SevenNet-0 (machine-learned potential) predicts that Ba2ScNbO6 (barium scandium niobium oxide) (P4/mmm, tetragonal) (under uniaxial strain of +1% in the [110] direction, other dimensions fixed) has a strain energy per atom of 1.164 meV per atom and a uniaxial stress (+ tensile, − compressive) of 2.545 GPa.